Q: What does r2SCAN-D4/SMD//B3LYP-D4 with 12 explicit outer waters give for the conversion of [ReO3(OH)(H2O)] to [ReO4]⁻ in water by H⁺ dissociation coupled with H2O elimination (remark: the same calculation in ωB97M-V/SMD missed its lab check; the method's mean absolute error on like measurements is 2.6 log units; a species may have a lower form)?
A: The pK_a at 25 °C is -5.9.

Task: estimate the ωB97M-V/SMD//B3LYP-D4 with 12 explicit outer waters result for the acid–base equilibrium [CrF(H2O)5]²⁺ ⇌ H⁺ + [CrF(OH)(H2O)4]⁺ in aqueous medium (remark: this method missed its lab check; the method's mean absolute error on like measurements is 1.6 log units).
Answer: pK_a at 25 °C 2.6 and standard Gibbs free energy of reaction at 25 °C 15.0 kJ/mol